Calculations on the ligand transfer F* + AlCl2(CH3) → Cl* + AlFCl(CH3), which hands Cl to a top Si atom (originally bonded to 3 O and 1 F) on amorphous SiO2 with 4.1 F per nm² (1.45 nm² cell) with r2SCAN+rVV10 (remark: one patch of a glass that a learned potential made; the surface is metastable, as it has a lower form) yield a ZPE(TS) − ZPE(adsorbed state) of -0.01 eV, a ΔZPE‡ (separated reactants → TS) of 0.01 eV, a zero-point energy contribution to the adsorption energy prior to reaction of 0.03 eV and a zero-point vibrational energy correction to the overall reaction energy, separated reactants to separated products of -0.01 eV.